Simulation summary

When the band of the antisymmetric Si-Cl stretch of Cl bonded to Si (2 modes per cell) at the reacting site after the step SiHCl3(g) → SiCl3* + H* (at two bonded surface atoms (bare Si and bare Si)) on (110)-oriented silicon with hydrogen surface termination outside the reaction site (supercell cross-section 1.3 nm²) is calculated with rev-vdW-DF2 (remark: not checked against measurements; the product may have lower forms), the infrared band strength per cell for out-of-plane polarisation is 0.9 km/mol.
When the band of the antisymmetric Si-O stretch of O bonded to two Si (the higher in wavenumber of 2 such; one mode per cell) at the reacting site after the step O-H* + O-SiH3* → (O)2SiH2* + H2 (earlier: SiH3(NiPr2) binds at O-H and loses NiPr2 as HNiPr2) on amorphous SiO2 with 4.1 OH per nm² (1.5 nm² cell) is calculated with rev-vdW-DF2 (remark: not checked against measurements; one small patch, and a learned potential made the glass; the product may have lower forms), the infrared band strength per cell for out-of-plane polarisation is 160 km/mol.
We ran r2SCAN+rVV10 on the band of the symmetric N-H stretch of weakly hydrogen-bonded NH2 bonded to Si (2 modes per cell) at the reacting site after the step Mo(CO)6 → Mo(CO)5* + CO on NH2/NH-terminated β-Si3N4(0001) (6.0 NH2 nm⁻², 6.0 NH nm⁻²) (supercell cross-section 1.5 nm²) (remark: not checked against measurements; the product may have lower forms) and found that its infrared band strength per cell for out-of-plane polarisation is 4.8 km/mol.
When the band of the symmetric Si-C stretch of CH3 bonded to Si (one mode per cell) at the reacting site after the step O-H* + SiMe3(NMe2) → O-SiMe3* + HNMe2 on hydroxylated monoclinic HfO2(001) (bridging OH density 7.6 nm⁻²) (supercell cross-section 1.1 nm²) is calculated with r2SCAN+rVV10 (remark: not checked against measurements; the product may have lower forms), the infrared band strength per cell for out-of-plane polarisation is 0.0 km/mol.